Calculated properties

| formula | space group | case | theory | ΔE_f(q = +2) with the Fermi energy at the VBM [eV] | ΔE_f(q = +1) with the Fermi energy at the VBM [eV] | ΔE_f(q = 0) with the Fermi energy at the VBM [eV] | ΔE_f(q = -1) with the Fermi energy at the VBM [eV] | ΔE_f(q = -2) with the Fermi energy at the VBM [eV] | ΔE_f(q = -3) with the Fermi energy at the VBM [eV] |
|---|---|---|---|---|---|---|---|---|---|
| ordered W₀.₈₇₅Mo₀.₁₂₅Se₂ | P-6m2 | Fe at the W position, 3k site at (0.83, 0.17, 0.5), growth conditions most favorable to the defect | r²SCAN+rVV10 with HSE06 band edges | 1.75 | 1.46 | 1.67 | 2.55 | 3.76 | 5.27 |